## *CH2C → *CHC + *H over Mo(110)
optB88-vdW//rev-vdW-DF2 results
remark: not checked against measurements
ΔrE for separately adsorbed species: -0.90 eV